- [In(NH<sub>3</sub>)<sub>2</sub>(H<sub>2</sub>O)<sub>4</sub>]³⁺ in aqueous solution, octahedral, singlet: ωB97M-V/SMD//B3LYP-D4 with no outer waters E(HOMO) -12.243 eV, E<sub>LUMO</sub> (possibly a diffuse state) -0.121 eV, solvation free energy (continuum model) -1886.9 kJ/mol, dipole moment in the center-of-mass frame 3.29 D
- O vacancy in the vicinity of the a-InGa<sub>3</sub>Zn<sub>2</sub>O<sub>8</sub>/a-HfO<sub>2</sub> interface, 1.0 Å into the amorphous HfO2 from interface 1, total charge +1, reaction: H in the O vacancy → the vacancy + H on a nearby anion: HISS + transition-state theory with a kT/h prefactor (remark: one path at one site in one model; the products have a lower arrangement; not checked against measurements) log10 k<sub>r</sub> (s⁻¹, ZPE-corrected, T = 125 °C) 5.6, log10 k<sub>r</sub> (s⁻¹, ZPE-corrected, T = 400 °C) 8.8
- cation–anion co-doped tetragonal Hf<sub>0.5</sub>Zr<sub>0.5</sub>O<sub>2</sub> (P42/nmc) with Ta on 3.12% of cation sites and N on 1.56% of anion sites, stress-free, one quasi-random Zr16Hf15TaO63N cell: DFT-r2SCAN (remark: the same calculation in r2SCAN+rVV10 missed its lab check; functionals disagree widely) mean static dielectric constant at fixed strain 77.6, lowest principal low-frequency permittivity at constant strain, electronic plus ionic 18.2, middle principal static relative permittivity at fixed strain 101.9, ε<sub>max</sub>^S (static, largest principal value) 112.7
- SiF<sub>2</sub>CH<sub>3</sub> on the Si-terminated (021) facet of TiSi<sub>2</sub> in the C49 structure (axis convention a < c < b): RPBE//rev-vdW-DF2 (remark: the same calculation in rev-vdW-DF2 missed its lab check) formation energy ΔE<sub>f</sub> with respect to gaseous CH<sub>4</sub>, SiH<sub>4</sub>, HF and H<sub>2</sub> -2.15 eV
- short-circuited SrVO<sub>3</sub>(001)/Hf<sub>0.5</sub>Zr<sub>0.5</sub>O<sub>2</sub>(001)/SrVO<sub>3</sub>(001) capacitor with a polar Pca2_1 film and SrO-terminated electrodes, 8 cation planes thick, ordered alloy, cubic perovskite SrVO3 strained to fit the film, abrupt single-domain model, polarization counted from cubic fluorite, at the interface that the polarization points away from: r²SCAN+rVV10 (remark: not checked against measurements; the electrode is strained by up to 6.8%) areal number density of film Hf to electrode Sr contacts 15.1 per nm², min. contact length (film Hf to electrode Sr) 3.72 angstrom, average Hf(film)–Sr(electrode) contact distance 3.99 angstrom
- gaseous Si(NH2)(OMe)2, name: amidodimethoxosilicon: B2GP-PLYP-D3(BJ)//ωB97X-D3(BJ) (remark: not checked against measurements) vertical ionisation energy (VIE) 7.52 eV, adiabatic ionisation potential (AIP) 5.74 eV, vertical EA 0.31 eV, electron affinity E(optimized neutral) − E(optimized anion) 1.10 eV, VDE of the anion 2.01 eV
- InGaZnO<sub>4</sub> in a low-density amorphous state at 5.53 g/cm³, O atom (bonded to 1 In, 1 Ga and 2 Zn; 3.79 Å from the defect) at interstitial H (charge -1; as a hydroxyl; nearest metals Ga at 2.3 Å, Zn at 2.4 Å, Zn at 2.7 Å, Ga at 2.8 Å and In at 2.9 Å): DFT-r2SCAN (remark: not checked against measurements; a learned potential made the glass; metals trap two of the electrons, and in HSE06 such forms are almost never as stable as charge +1; without the cell's charged background, about 0.2 eV higher per unit of positive charge; with the core hole its sign may differ) initial-state O 1s core-level binding energy shift relative to the O average in the defect-free film 0.19 eV, O 1s binding energy shift in the initial-state approximation, relative to the same atom without the defect 0.11 eV
- alpha-quartz silica (P3<sub>2</sub>21), Si-site Sb, net spin 0 μB at charge +1 and 1 μB at charge 0: HISS + one-dimensional multiphonon theory with HSE06 coupling (remark: one vibration describes it poorly; depends on where the coupling is taken; such values missed their lab check badly, and real capture can be far faster) direct nonradiative multiphonon hole capture cross section at room temperature, initial charge state 0 1.8e-22 cm²
- unmodified cobalt (0001), ordered monolayer of the amine C12H27N (R-NH2 → RNH2*, R = dodecyl), 5.44 molecules per nm², 2 per cell: optB88-vdW on rev-vdW-DF2 geometries (remark: not checked against measurements; uncertain by about 0.2 μB) spin moment of the ferromagnetic slab after coating minus that before -0.2 μB per molecule
- amorphous In-Ga-Zn oxide (In:Ga:Zn = 2:1:2), O atom (bonded to 1 In and 3 Zn at 1.97 to 2.15 Å), defect-free, quenched sample 1: LAK on r²SCAN geometries (remark: such values missed their lab check; a learned potential made the glass; the sign means little, as η is near 1) C_Q (e²qQ/h) of ¹⁷O -2.18 MHz
- YIrGe2 (Immm), r2SCAN structure, axes a < b < c: DFT-HSE06 Sharvin conductance per unit area through the (111) plane 0.391 ×10¹⁵ S/m²
- bixbyite In2O3 (Ia-3), La on In's site, C2-symmetric In site, neutral: PBEsol (partly with r²SCAN force constants) + T-matrix and Boltzmann transport (remark: the same calculation in r2SCAN missed its lab check) defect concentration n<sub>d</sub> that lowers κ<sub>L</sub> by 10% at room temperature 8.5e+19 cm^-3
- Si(100)-(2×1), with one H on each dimer atom, after adsorbing 0.8 HF per nm², reaction HF(g) → HF(surface, split or whole), 1.18 nm² cell: r²SCAN+rVV10 (remark: this method missed its lab check on metals; a rebuilt layer, which a real surface needn't reach) mean reaction energy between zero coverage and this coverage -1.25 eV
- bare TiN(100) surface, ordered monolayer of the carboxylic acid C3H6O2 (R-COOH → RCOO* + ½ H2, R = ethyl): BEEF-vdW on rev-vdW-DF2 geometries (remark: this kind of calculation missed its lab check) surface density that minimises the energy per adsorbed molecule (3.2, 3.74 and 4.48 compared) 4.48 molecules/nm²
- surface reaction CH<sub>2</sub>CO_ads → CH<sub>2</sub>_ads + CO_ads over Mo(110): optB88-vdW//rev-vdW-DF2 (remark: not checked against measurements) energy change of the surface reaction, each species adsorbed on its own 0.04 eV
- CNC(CH3)NC(ads) → CNC(CH2)NC(ads) + H(ads) on the Rh(111) surface: rev-vdW-DF2 (remark: not checked against measurements) energy change of the surface reaction, each species adsorbed on its own 0.76 eV
- non-polar orthorhombic (Pbcn) HfO2 with uncompensated vacancies on 3.12% of the O sites, stress-free, Hf32O62 cell: DFT (LDA) (remark: not checked against measurements) E − E_Pca2_1 146.9 meV per formula unit
- NH<sub>2</sub>NH* dissociation to NHNH* + H* at the (211) surface of iridium: harmonic transition-state theory on optB88-vdW//rev-vdW-DF2 (remark: the same calculation in rev-vdW-DF2 missed its lab check on barriers) decadic logarithm of the forward rate coefficient in s⁻¹ at 200 °C 7.4, decadic logarithm of the forward rate coefficient in s⁻¹ at 300 °C 8.5, decadic logarithm of the forward rate coefficient in s⁻¹ at 400 °C 9.3, log10 of the reverse reaction rate per site in s⁻¹ at unit coverages and 300 °C 1.2
- w-indium nitride, interstitial H atom, charge +1, no free-carrier scattering, 1e20 defects/cm³, averaged over directions: PBEsol (partly with r²SCAN force constants) + T-matrix and Boltzmann transport (remark: the same calculation in r2SCAN missed its lab check on dopants that give free carriers; the defect's scattering is probably a little low; from a small supercell, whose images affect the defect strongly; the host's gap nearly or wholly closes in this functional; rough, as an atom is too loosely held to be harmonic) κ<sub>L</sub> (300 K, massless defect, IFC perturbation only) 60.2 W m⁻¹ K⁻¹
- TeF + F⁺ + 2e⁻ channel in the electron ionization of gas-phase TeF<sub>2</sub>: CCSD(T)//ωB97X-D3(BJ) (remark: not checked against measurements) thermochemical onset at 0 K 21.03 eV
- interstitial H atom in the vicinity of the a-Al<sub>2</sub>O<sub>3</sub>/a-InGaZnO<sub>4</sub> interface, 1.7 Å into the amorphous InGaZnO4 from interface 2, bonded to 1 O at charge +1, bonded to 1 In at charge -1, Fermi level at the VBM of amorphous InGaZnO4, against H2 molecules: DFT-r2SCAN (remark: one site in one model; not checked against measurements) formation energy of the +1 charge state -2.04 eV, formation energy of the -1 charge state 2.73 eV
- C2 on O-precovered Ru(0001) (3.9 O/nm²), 1.02 nm² cell: rev-vdW-DF2 (remark: this method missed its lab check on clean surfaces) formation energy w.r.t. CH<sub>4</sub>(g) + H<sub>2</sub>(g) 3.59 eV, adsorption energy penalty vs. the clean surface (positive = weaker binding) 0.65 eV
- SiH<sub>2</sub>(ads) → SiH(ads) + H(ads) on Si-terminated Mo<sub>3</sub>Si(110): harmonic transition-state theory on RPBE//rev-vdW-DF2 decadic logarithm of the forward rate coefficient in s⁻¹ at 200 °C 10.1, decadic logarithm of the forward rate coefficient in s⁻¹ at 300 °C 10.7, decadic logarithm of the forward rate coefficient in s⁻¹ at 400 °C 11.1
- bare Cu(111) versus amorphous SiO2 with 4.1 OH per nm², initial uptake of TaCl5 after the inhibitor aniline (100 Pa; a full layer wherever it stays), precursor at 10 Pa: transition-state theory on rev-vdW-DF2//r²SCAN+rVV10 (no better than guessing on published processes) (remark: this method missed its lab check on sticking probabilities; first steps on ideal surfaces, not a film's selectivity; one patch of a glass that a learned potential made; the limits are for a further step that takes 1 s or no time; the slab has a lower form; this approach missed its lab check on selectivity) lower limit of log10 of the uptake-rate ratio Cu(111)/SiO<sub>2</sub> at 250 °C -4.6, lower limit of log10 of the uptake-rate ratio Cu(111)/SiO<sub>2</sub> at 400 °C -6.9, lower limit of log10 of the uptake-rate ratio Cu(111)/SiO<sub>2</sub> at 550 °C -8.2, upper bound for the uptake rate on Cu(111) relative to that on SiO<sub>2</sub>, as log10, at 250 °C 0.4, upper bound for the uptake rate on Cu(111) relative to that on SiO<sub>2</sub>, as log10, at 400 °C 0.7, upper bound for the uptake rate on Cu(111) relative to that on SiO<sub>2</sub>, as log10, at 550 °C 0.7
- amorphous In-Ga-Zn oxide (In:Ga:Zn = 2:1:3), O atom (bonded to 1 In and 2 Zn at 1.85 to 2.15 Å), defect-free, quenched sample 1: DFT-r2SCAN (remark: such values missed their lab check; a learned potential made the glass) C_Q (e²qQ/h) of ¹⁷O -3.14 MHz, quadrupole asymmetry parameter η 0.66
- exchange reaction BBr<sub>3</sub>(g) + AlH<sub>3</sub>(g) → BHBr<sub>2</sub>(g) + AlH<sub>2</sub>Br(g): PBE0-D3(BJ)//ωB97X-D3(BJ) (remark: not checked against measurements) Δ<sub>r</sub>H(298 K) -97.7 kJ/mol
- Ru(PF<sub>3</sub>)<sub>2</sub>* → Ru(PF<sub>3</sub>)* + PF<sub>3</sub>* on Ru/Si-terminated RuSi(110) with the CsCl structure: harmonic transition-state theory on r²SCAN+rVV10//rev-vdW-DF2 (remark: the same calculation in rev-vdW-DF2 missed its lab check on barriers; an earlier saddle may be higher) decadic logarithm of the forward rate coefficient in s⁻¹ at 200 °C -2.7, decadic logarithm of the forward rate coefficient in s⁻¹ at 300 °C 0.0, decadic logarithm of the forward rate coefficient in s⁻¹ at 400 °C 1.9, log10 of the reverse reaction rate per site in s⁻¹ at unit coverages and 300 °C 2.8
- gas-phase dissociative ionization e⁻ + Ge(NMe2)2 → Ge(NMe2)⁺ + NMe2 + 2 e⁻: ωB97M-V//ωB97X-D3(BJ) (remark: not checked against measurements) thermochemical onset at 0 K 9.27 eV
- gaseous PMe2(OtBu), name: (tert-butoxy)dimethylphosphine: B2GP-PLYP-D3(BJ)//ωB97X-D3(BJ) (remark: not checked against measurements) vertical ionisation energy (VIE) 8.20 eV, adiabatic ionisation potential (AIP) 7.38 eV
- rhodium aluminide (Pm-3m), F bound to the Al vacancy, F next to 8 Rh and 6 Al, including the vacancy's formation, F taken from F2 gas, removed Al referred to the pure element: DFT-r2SCAN (remark: not checked against measurements) solution energy without ZPE correction 1.41 eV, solution energy E<sub>sol</sub> including zero-point energy 1.40 eV
- lutetium monosilicide (Cmcm), Lu vacancy defect: r²SCAN + transition-state theory with r²SCAN vibrations (remark: this method missed its lab check on diffusion in compounds) log₁₀ of the defect's own diffusivity parallel to a (cm²/s, not multiplied by defect concentration) at 300 °C -21.7
- gas-phase reaction V(NEtMe)4 + HF → VF(NEtMe)3 + HNEtMe: PBE0-D3(BJ) imaginary frequency of the transition state (absolute value) 170 cm^-1, d(F-H) of the breaking bond in the transition state 1.254 angstrom, d(V-N) of the breaking bond in the transition state 2.034 angstrom, interatomic distance between nitrogen and hydrogen in the transition state, for the bond that forms 1.162 angstrom, interatomic distance between vanadium and fluorine in the transition state, for the bond that forms 2.860 angstrom